aminated (001) surface of monoclinic HfO<sub>2</sub> with 3.8 bridging NH<sub>2</sub> and 3.8 bridging OH groups per nm², surface Hf atom (bonded to 5 O and N, and to As of the adsorbate; 1.3 Å below the adsorbate-free surface's top heavy atom) beside intact adsorbed AsH3, coverage = 0.95/nm2 by r2SCAN ΔSCF on r2SCAN+rVV10 geometries (remark: its lab check passed, but had no case like this; the surface is metastable, as it has a lower form; less sure for a transition metal in a compound) → Hf 4f7/2 chemical shift referenced to the substrate's own Hf 4f7/2 line -0.22 eV, ΔBE_initial(Hf 4f7/2) vs. substrate peak -0.32 eV, screening component of the substrate-referenced hafnium 4f7/2 binding-energy shift 0.10 eV
IrCl(CO)<sub>3</sub> on Al/Ir-terminated IrAl(110) at an initial Al adatom coverage of 3.9 × 10¹⁴ cm⁻², periodic surface cell of 1.02 square nanometres by optB88-vdW//rev-vdW-DF2 (remark: the same calculation in rev-vdW-DF2 missed its lab check on clean surfaces; an adsorbed state may be short-lived; it may split as it lands; the clean surface was searched harder than the layer) → change in adsorption energy relative to the clean surface (positive = weaker binding) -0.09 eV
bilayer of BiTeCl (Cl-Bi-Te from the bottom) on BiTeCl (Te-Bi-Cl from the bottom) midway between AbC AcB and AbC BaC stacking, sites labeled bottom to top, uppercase for anions and lowercase for cations by r2SCAN+rVV10 (remark: not checked against measurements) → energy measured from that of the AbC AcB stacking sequence 25.73 meV per unit cell, vertical distance between the nearest atomic planes of adjacent layers 2.885 Å
aqueous reaction C2H12O4Si4 (SMILES C[Si]1(C)O[SiH2]O[SiH2]O[SiH2]O1) + H2O → Si(OH)(CH3)2(OSiH2OSiH2OSiH2OH), in pure water, 1 M undissociated molecules, continuum solvation only by ωB97M-V/SMD//B3LYP-D4 (remark: checked against only a few measurements) → reaction Gibbs energy Δ<sub>r</sub>G at 25 °C 28.4 kJ/mol, change in electronic energy on reaction -4.0 kJ/mol
amorphous In-Ga-Zn oxide (In:Ga:Zn = 3:1:1), hydroxyl's O at an O vacancy holding two H (charge +2) by HSE06 ΔSCF on r2SCAN geometries (remark: a learned potential made the glass; some sites include a lasting rearrangement of the glass) → 1σ scatter in ΔE<sub>B</sub>(O 1s) over 8 sites 0.47 eV
sinoite (Si<sub>2</sub>N<sub>2</sub>O), antisite N on the O sublattice, net spin moment: 2 μB for charge +1, 1 μB for charge 0, metastable defect configuration for charge 0 by r2SCAN (remark: one charge would lose its carrier to a band) → mass-weighted atomic displacement between the relaxed +1 and 0 charge states 1.54 amu^½ Å, maximum atomic displacement between charge states +1 and 0 0.31 Å
reaction Al(N(CH3)2)3* → Al(N(CH3)2)2* + N(CH3)2* on Al/Sc-terminated Al3Sc(111) precovered with 2.0 Me-amd per nm², 2.03 nm² cell, Me-amd: N,N'-dimethylacetamidinate by rev-vdW-DF2 → breaking Al-N bond distance at the TS 2.80 Å, rigid-slab imaginary frequency at the first-order saddle point, given as a positive number 68 cm^-1, net atomic Bader charges summed over the adsorbate in the transition state -1.31 e, ΔZPE‡ (forward) -0.05 eV
amorphous oxide with a metal composition of In:Ga:Zn = 4:2:3, In atom (bonded to 5 O and 1 H; to 5 O without the defect; 2.18 Å from the defect) at an O vacancy holding one H (charge -1; as H on metal; the missing O was bonded to 2 In and 1 Ga; nearest metals In at 1.8 Å, In at 1.8 Å, Ga at 2.1 Å, In at 3.1 Å and Ga at 3.2 Å) by LAK on r2SCAN geometries (remark: such values missed their lab check, which had only other elements; a learned potential made the glass; it may ionize in a larger cell; metals trap two of the electrons, and in HSE06 such forms are almost never as stable as charge +1) → ¹¹⁵In NQCC (C_Q) 163 MHz